DFT results

Compound	Symmetry	System	Theory	Substitution energy [eV]
Mo15Ta	Pm-3m, cubic	Pb-on-Mo substitution (Pb_Mo) (site 2 of 4), 1 out of 30	DFT-r2SCAN	2.1